Simulation summary

Within r2SCAN meta-GGA, Ga on In's site next to N on O's site in bixbyite In2O3 (Ia-3) (in its lowest form at each charge) (remark: not checked against measurements) is found to have a relaxation volume (charge 0) of -6.0 Å³.
C on Si's site next to Sc on Si's site in 4H-SiC (P63mc) (in its lowest form at each charge) was studied in DD-r2SCAN (remark: not checked against measurements), where its relaxation volume (charge +1, Fermi level at the valence band top) equals -0.2 Å³, its relaxation volume (charge +1, Fermi level at the conduction band bottom) equals 0.3 Å³, its slope of the formation energy with tensile biaxial strain in the (001) plane (charge +1, Fermi level at the valence band top) equals -72 meV/%, its slope of the formation energy with tensile strain under uniaxial stress along [100] (charge +1, Fermi level at the valence band top, minimum over orientations) equals -53 meV/% and its slope of the formation energy with tensile strain under uniaxial stress along [100] (charge +1, Fermi level at the valence band top, maximum over orientations) equals 12 meV/%.